With r²SCAN with HSE06's shift, we obtain for amorphous Si33S67 (remark: a learned potential made the glass) a refractive index at 1550 nm of 1.840.
With r²SCAN with HSE06's shift, we obtain for amorphous As₂₇Sb₄₁Te₃₂ (remark: a learned potential made the glass) a refractive index at 1550 nm of 5.629.
With r²SCAN with HSE06's shift, we obtain for amorphous Ge₁₀In₁₉S₆Te₆₅ (remark: a learned potential made the glass) a refractive index at 1550 nm of 4.186.
Calculations on amorphous Ge18In16Te35S31 with r²SCAN with HSE06's shift (remark: a learned potential made the glass) yield a refractive index at 1550 nm of 3.375.
Calculations on amorphous Ge₁₄Se₈Te₇₈ with r²SCAN with HSE06's shift (remark: a learned potential made the glass) yield a refractive index at 1550 nm of 4.442.
With r²SCAN with HSE06's shift, we obtain for amorphous Ge₁₄Sn₁₅Te₇₁ (remark: a learned potential made the glass) a refractive index at 1550 nm of 4.774.
With r²SCAN with HSE06's shift, we obtain for amorphous As₂₈Ge₃₇Se₃₀Te₅ (remark: a learned potential made the glass) a refractive index at 1550 nm of 3.895.
With r²SCAN with HSE06's shift, we obtain for amorphous Ge₄₀S₅₄Te₆ (remark: a learned potential made the glass) a refractive index at 1550 nm of 2.572.
With r²SCAN with HSE06's shift, we obtain for amorphous Ge43Te36Se21 (remark: a learned potential made the glass) a refractive index at 1550 nm of 3.996.
With r²SCAN with HSE06's shift, we obtain for amorphous Ge₄₃Se₅Sn₁₃Te₃₉ (remark: a learned potential made the glass) a refractive index at 1550 nm of 4.792.
With r²SCAN with HSE06's shift, we obtain for amorphous Ge25Si8Se53Te14 (remark: a learned potential made the glass) a refractive index at 1550 nm of 2.727.
Calculations on amorphous As₂₈Ge₃₀Se₃₀Si₁₂ with r²SCAN with HSE06's shift (remark: a learned potential made the glass) yield a refractive index at 1550 nm of 3.628.
Calculations on amorphous As₅₀Ge₁₄Sb₅Se₃₁ with r²SCAN with HSE06's shift (remark: a learned potential made the glass) yield a refractive index at 1550 nm of 3.455.
Calculations on amorphous Ge₂₄Sb₄₀Te₃₆ with r²SCAN with HSE06's shift (remark: a learned potential made the glass) yield a refractive index at 1550 nm of 5.725.
With r²SCAN with HSE06's shift, we obtain for amorphous Ge27As5Te68 (remark: a learned potential made the glass) a refractive index at 1550 nm of 4.536.
Calculations on amorphous Ge₁₈Sb₁₉Se₄₅Te₁₈ with r²SCAN with HSE06's shift (remark: a learned potential made the glass) yield a refractive index at 1550 nm of 3.153.
Calculations on amorphous Se₀.₄As₀.₃Si₀.₃ with r²SCAN with HSE06's shift (remark: a learned potential made the glass) yield a refractive index at 1550 nm of 2.557.
Calculations on amorphous As₂₀Ga₁₅Ge₉Te₅₆ with r²SCAN with HSE06's shift (remark: a learned potential made the glass) yield a refractive index at 1550 nm of 3.945.
With r²SCAN with HSE06's shift, we obtain for amorphous As₃₆Se₂₄Te₄₀ (remark: a learned potential made the glass) a refractive index at 1550 nm of 3.800.
With r²SCAN with HSE06's shift, we obtain for amorphous As₃₁Se₃₈Te₃₁ (remark: a learned potential made the glass) a refractive index at 1550 nm of 3.669.
Calculations on amorphous Ge₁₃S₁₂Se₇₅ with r²SCAN with HSE06's shift (remark: a learned potential made the glass) yield a refractive index at 1550 nm of 2.458.
With r²SCAN with HSE06's shift, we obtain for amorphous Ge₅Se₆Te₈₉ (remark: a learned potential made the glass) a refractive index at 1550 nm of 4.742.
With r²SCAN with HSE06's shift, we obtain for amorphous As₁₄Ge₃₁Se₅₅ (remark: a learned potential made the glass) a refractive index at 1550 nm of 2.866.
With r²SCAN with HSE06's shift, we obtain for amorphous Ge₄₉Sb₆Se₂₇Te₁₈ (remark: a learned potential made the glass) a refractive index at 1550 nm of 4.225.